Simulation summary

At the SG4 level, TlNO2 [P3121] (-1.2% biaxial strain in the (0001) plane) shows a calculated band gap of 1.32 eV.